amorphous In-Ga-Zn oxide (In:Ga:Zn = 2:1:2), Zn atom (bonded to 4 O; 3.78 Å from the defect) at an O vacancy holding one H (charge +1; as H on metal; the missing O was bonded to 3 In and 1 Ga; nearest metals Ga at 1.8 Å, In at 2.4 Å, In at 2.5 Å, In at 2.5 Å and Ga at 3.6 Å) / r²SCAN (remark: such values missed their lab check; a learned potential made the glass) / C_Q(⁶⁷Zn) 8.6 MHz / EFG asymmetry parameter η 0.73
amorphous InGaZnO4 generated with a cooling rate of 270 K/ps, Zn atom (bonded to 4 O; 3.19 Å from the defect) (the higher in coupling of 2 such) at an O vacancy holding two H (charge +2; as one H on metal and a hydroxyl; the missing O was bonded to 3 Zn; nearest metals Zn at 1.8 Å, Zn at 2.2 Å, Zn at 2.5 Å, Zn at 3.2 Å and In at 3.7 Å) / r²SCAN (remark: such values missed their lab check; a learned potential made the glass) / C_Q(⁶⁷Zn) 25.1 MHz / EFG asymmetry parameter η 0.32
amorphous ternary oxide containing indium and zinc in a mole ratio of 1 to 3, Zn atom (bonded to 4 O; 3.30 Å from the defect) at interstitial H (charge -1; as a hydroxyl; nearest metals Zn at 2.2 Å, Zn at 2.3 Å, Zn at 2.4 Å, Zn at 2.6 Å and In at 2.8 Å) / LAK on r2SCAN geometries (remark: such values missed their lab check; a learned potential made the glass; it may ionize in a larger cell; metals trap two of the electrons, and in HSE06 such forms are almost never as stable as charge +1) / C_Q(⁶⁷Zn) -24.6 MHz
amorphous ternary oxide containing indium and zinc in a mole ratio of 1 to 1, Zn atom (bonded to 4 O; 2.96 Å from the defect) at interstitial H (charge -1; as H on metal; nearest metals In at 1.8 Å, Zn at 2.3 Å, Zn at 2.7 Å, Zn at 2.9 Å and Zn at 3.0 Å) / HSE06 on r2SCAN geometries (remark: such values missed their lab check; a learned potential made the glass; usually not the lowest form at this charge; includes a lasting rearrangement of the glass) / C_Q(⁶⁷Zn) 24.3 MHz